Simulation summary

According to harmonic transition-state theory on optB88-vdW//rev-vdW-DF2, MoNBr3(ad) → MoBr3(ad) + N(ad) on β-Mo2N(001) (Mo/N-terminated) (remark: the same calculation in rev-vdW-DF2 missed its lab check on barriers; the barrier may be far too high, as the path may not begin at the reactant's lowest pose; a reactant or product has no intact minimum) has a log10 of the rate constant of the forward reaction in s⁻¹ at 200 °C of -2.7, a log10 of the rate constant of the forward reaction in s⁻¹ at 300 °C of 0.1 and a log10 of the rate constant of the forward reaction in s⁻¹ at 400 °C of 2.0.

At the harmonic transition-state theory on optB88-vdW//rev-vdW-DF2 level, SiCl(CH3)2* → Si(CH3)2* + Cl* on Cu(111) (remark: the same calculation in rev-vdW-DF2 missed its lab check on barriers) shows a log10 of the rate constant of the forward reaction in s⁻¹ at 200 °C of 10.2, a log10 of the rate constant of the forward reaction in s⁻¹ at 300 °C of 10.8, a log10 of the rate constant of the forward reaction in s⁻¹ at 400 °C of 11.2 and a log10 of the backward rate constant in site⁻¹ s⁻¹ at 300 °C and unit coverages of 11.8.

According to harmonic transition-state theory on optB88-vdW//rev-vdW-DF2, cyclo[CH(SiCl3)CHCHCHCH](ads) → Cp(ads) + SiCl3(ads) on the mixed Ru/Si-terminated (110) surface of CsCl-structured RuSi (remark: the same calculation in rev-vdW-DF2 missed its lab check on barriers) has a log10 of the rate constant of the forward reaction in s⁻¹ at 200 °C of -3.8, a log10 of the rate constant of the forward reaction in s⁻¹ at 300 °C of -0.7, a log10 of the rate constant of the forward reaction in s⁻¹ at 400 °C of 1.5, a log10 of the backward rate constant in site⁻¹ s⁻¹ at 300 °C and unit coverages of -7.4 and a log10 γ at 300 °C, γ = reaction probability per gas-surface collision of -8.4.

According to harmonic transition-state theory on r2SCAN+rVV10//rev-vdW-DF2, the reaction MoI2* + H* → MoI* + HI* on Si-terminated Mo3Si(110) (remark: the same calculation in rev-vdW-DF2 missed its lab check on barriers; probably too high; only an estimate, as no saddle converged) has a log10 of the forward reaction rate per site in s⁻¹ at unit coverages and 200 °C of -4.3, a log10 of the forward reaction rate per site in s⁻¹ at unit coverages and 300 °C of -0.9, a log10 of the forward reaction rate per site in s⁻¹ at unit coverages and 400 °C of 1.5 and a log10 of the backward rate constant in site⁻¹ s⁻¹ at 300 °C and unit coverages of 11.4.

According to harmonic transition-state theory on rev-vdW-DF2, the reaction Mo(N(CH3)2)4* + O* → Mo(CH3NCH2)(N(CH3)2)3* + OH* on Mo(110) precovered with 4.6 O per nm² (1.75 nm² cell) (remark: this method missed its lab check on clean surfaces' barriers; may be too fast, as any rise to the separated fragments isn't counted) has a log10 of the forward reaction rate per site in s⁻¹ at unit coverages and 200 °C of 0.3, a log10 of the forward reaction rate per site in s⁻¹ at unit coverages and 300 °C of 2.4 and a log10 of the forward reaction rate per site in s⁻¹ at unit coverages and 400 °C of 4.0.

At the harmonic transition-state theory on rev-vdW-DF2 level, the reaction Co(tmeda)Cl2* + SiCl3* → Co(tmeda)Cl* + SiCl4* on Co/Si-terminated CoSi(100) (tmeda: tetramethylethylenediamine) (remark: this method missed its lab check on barriers; the saddle has no imaginary mode on a rigid slab; the barrier may be far too high, as the path may not begin at the reactant's lowest pose) shows a log10 of the forward reaction rate per site in s⁻¹ at unit coverages and 200 °C of -8.3, a log10 of the forward reaction rate per site in s⁻¹ at unit coverages and 300 °C of -4.4, a log10 of the forward reaction rate per site in s⁻¹ at unit coverages and 400 °C of -1.7 and a log10 of the backward rate constant in site⁻¹ s⁻¹ at 300 °C and unit coverages of 8.1.

According to harmonic transition-state theory on optB88-vdW//rev-vdW-DF2, the elementary step CH2NH2* → CHNH2* + H* at the Hf/N-terminated (100) surface of HfN (remark: the same calculation in rev-vdW-DF2 missed its lab check on barriers; the program warned about an electronic state) has a log10 of the rate constant of the forward reaction in s⁻¹ at 200 °C of -1.2, a log10 of the rate constant of the forward reaction in s⁻¹ at 300 °C of 1.4, a log10 of the rate constant of the forward reaction in s⁻¹ at 400 °C of 3.3 and a log10 of the backward rate constant in site⁻¹ s⁻¹ at 300 °C and unit coverages of 8.9.

According to harmonic transition-state theory on rev-vdW-DF2, the reaction Al(CH3CH(CH2)CH3)2(N(CH3)2)* → Al(CH3CH(CH2)CH3)2* + N(CH3)2* on Al-terminated γ-TiAl(110) (remark: this method missed its lab check on barriers) has a log10 of the rate constant of the forward reaction in s⁻¹ at 200 °C of 7.0, a log10 of the rate constant of the forward reaction in s⁻¹ at 300 °C of 8.2, a log10 of the rate constant of the forward reaction in s⁻¹ at 400 °C of 9.0, a log10 of the backward rate constant in site⁻¹ s⁻¹ at 300 °C and unit coverages of 7.3 and a log10 γ at 300 °C, γ = reaction probability per gas-surface collision of 0.0.

At the harmonic transition-state theory on rev-vdW-DF2 level, the reaction Cu(acac)2* → Cu(CH3C(O)CHC(CH2)O)(acac)* + H* on Al-terminated θ-CuAl2(001) precovered with 1.6 acac per nm² (1.83 nm² cell, acac: acetylacetonate) (remark: this method missed its lab check on clean surfaces' barriers; the surface itself rearranges; the layer rearranges into a higher form than its reference, and a lower one may exist; it may split as it lands; may be too fast, as any rise to the separated fragments isn't counted) shows a log10 of the rate constant of the forward reaction in s⁻¹ at 200 °C of 2.3, a log10 of the rate constant of the forward reaction in s⁻¹ at 300 °C of 4.0 and a log10 of the rate constant of the forward reaction in s⁻¹ at 400 °C of 5.3.

At the harmonic transition-state theory on optB88-vdW//rev-vdW-DF2 level, the elementary step cyclo[CH(O)CHCH2CH2CHCH]* → 1,3-CHD* + O* over Rh(211) (chd: 1,3-cyclohexadiene) (remark: the same calculation in rev-vdW-DF2 missed its lab check on barriers) shows a log10 of the rate constant of the forward reaction in s⁻¹ at 200 °C of 8.4, a log10 of the rate constant of the forward reaction in s⁻¹ at 300 °C of 9.2, a log10 of the rate constant of the forward reaction in s⁻¹ at 400 °C of 9.8 and a log10 of the backward rate constant in site⁻¹ s⁻¹ at 300 °C and unit coverages of -4.1.

At the harmonic transition-state theory on rev-vdW-DF2 level, the reaction OH* → H* + O* on Ni/Si-terminated NiSi(010) (axes b < a < c) (remark: this method missed its lab check on barriers) shows a log10 of the rate constant of the forward reaction in s⁻¹ at 200 °C of 3.5, a log10 of the rate constant of the forward reaction in s⁻¹ at 300 °C of 5.1, a log10 of the rate constant of the forward reaction in s⁻¹ at 400 °C of 6.2 and a log10 of the backward rate constant in site⁻¹ s⁻¹ at 300 °C and unit coverages of 0.8.

According to harmonic transition-state theory on RPBE//rev-vdW-DF2, the reaction RuHCl(CO)3* + H* → RuCl(CO)3* + H2* on Al-terminated RuAl(100) has a log10 of the forward reaction rate per site in s⁻¹ at unit coverages and 200 °C of -1.6, a log10 of the forward reaction rate per site in s⁻¹ at unit coverages and 300 °C of 0.8, a log10 of the forward reaction rate per site in s⁻¹ at unit coverages and 400 °C of 2.6 and a log10 of the backward rate constant in site⁻¹ s⁻¹ at 300 °C and unit coverages of 2.3.